DFT results

DFT-LDA run on Y6P3TeS2 (space group C2/m) (remark: doubtful: it includes the strain energy of another functional's geometry) finished: ΔE_mix vs. R-3m Y2PTe and R-3m Y2PS = 34.72 meV atom⁻¹